Simulation summary

According to DFT-PBEsol, In₂Ga₆AsPSb₆ in No. 44 has an energy of mixing from InGa3PSb3 and InGa3AsSb3 in the Amm2 structure of 0.354 meV/atom.